| Crystal | System | Method | Remark | Core-level F 1s binding energy (from the vacuum level of the adsorbate-free surface, calibrated to one measured line) [eV] |
|---|---|---|---|---|
| (001)-oriented anatase TiO₂ after surface hydroxylation (4.7 × 10¹⁴ terminal OH groups/cm²) | F atom (bonded to 2 Ti of the surface) of reacted HF (split into F (on Ti) and H (on O)), coverage 0.78 × 10¹⁴ cm⁻² | PBEsol ΔSCF on r²SCAN+rVV10 geometries | its lab check passed, but had no case like this; the real surface's full reconstruction is left out; other products may be lower | 689.12 |
| hydroxylated MgO(111) (13.1 bridging OH/nm²) | F atom (bonded to 3 Mg of the surface) of reacted WF6 (split into F5OW (with O from the slab, with no bond to the surface) and F (on Mg)), coverage 1.09 × 10¹⁴ cm⁻² | r²SCAN ΔSCF on r²SCAN+rVV10 geometries | its lab check passed, but had no case like this; other products may be lower | 687.59 |
| bare wurtzite ZnO(101̄0) surface | F atom (in C5HF6O2; bonded to C; one of 6 alike) of reacted hexafluoroacetylacetone (enol) (split into C5HF6O2 (on Zn) and H (on O)), coverage 0.75 × 10¹⁴ cm⁻² | r²SCAN ΔSCF on r²SCAN+rVV10 geometries | its lab check passed, but had no case like this; other products may be lower | 693.03 |
| fluorinated (001) surface of monoclinic HfO₂ with a bridging F coverage of 7.6 nm⁻² | F atom (bonded to B) of intact adsorbed BF3, coverage 0.95 × 10¹⁴ cm⁻² | PBEsol ΔSCF on r²SCAN+rVV10 geometries | its lab check passed, but had no case like this; one of several forms of this termination; the surface is metastable, as it has a lower form | 691.96 |